Simulation summary

Sn4As3 (space group R-3m); rev-vdW-DF2; density: 6.47 g/cm³; energy above competing phases: -30 meV/atom; states at Fermi level: 0.31 per eV per atom